{"formula": "Ga_As defect near the Al₂O₃/In₀.₅Ga₀.₅As(001) interface with cation termination", "case": "2.6 Å into the In0.5Ga0.5As from interface 1, the upper cation-terminated (001) face of In0.5Ga0.5As against Al2O3, at a site bonded to 2 Ga + 2 In, Fermi level at the VBM of In0.5Ga0.5As, against α-Ga and grey As", "xc": "r2SCAN meta-GGA", "remark": "one site in one model; includes a wider rearrangement of the stack; not checked against measurements", "defect formation energy E_f for q = -1 [eV]": 2.13}
{"formula": "HBr/m-WO₃(001) at a coverage of 2.8 HBr per nm², starting from the clean surface", "case": "removal of one surface atom as H2O(g), A = 1.08 nm² per surface cell", "xc": "RPBE//r2SCAN+rVV10", "remark": "not checked against measurements; an upper bound", "energy required for removal at the least strongly held site found, any ligands being taken from the surface [eV]": 0.40}
{"formula": "bixbyite yttrium oxide", "case": "pair made of a substitutional Hf impurity at the Y site and a substitutional N impurity at the O site (HfY–NO), net charge -1, electron spin 1/2, host Y site with 6 bonds to O averaging 2.28 Å, symmetry close to C1", "xc": "PBEsol on HSE06 geometries", "N↑ − N↓ summed over all Hf atoms [electrons]": 0.01, "N↑ − N↓ summed over all N atoms [electrons]": 0.00, "N↑ − N↓ summed over all O atoms [electrons]": 0.41, "N↑ − N↓ summed over all Y atoms [electrons]": 0.59}
{"formula": "a-In-Zn-O (cation ratio In:Zn = 1:2)", "case": "O atom (bonded to 1 In and 3 Zn; 2.96 Å from the defect) at an O vacancy holding one H (charge +1; as H on metal; the missing O was bonded to 2 In and 1 Zn; nearest metals Zn at 1.8 Å, In at 2.0 Å, In at 2.3 Å, In at 3.2 Å and Zn at 3.5 Å)", "xc": "r2SCAN meta-GGA", "remark": "such values missed their lab check; a learned potential made the glass", "NQCC C_Q for ¹⁷O [MHz]": 2.94, "electric field gradient asymmetry parameter": 0.56}